bare W(110) slab, reaction HfCp(OMe)3 → C8H13HfO3* + H* (by C-H scission; HfCp(OMe)3 = (cyclopentadienyl)trimethoxohafnium) at a full inhibitor layer of bis(dimethylamino)dimethylsilane (bound by SiMe2(NMe2)2 → SiC4H12N* + C2H6N*; 1.3 per nm²), 1.48 nm² surface unit cell | r2SCAN+rVV10 | Bader charge on the reacting W atom in the transition state: 0.30 e | Bader charge on the reacting C atom in the transition state: 0.34 e | Bader charge on the reacting H atom in the transition state: -0.19 e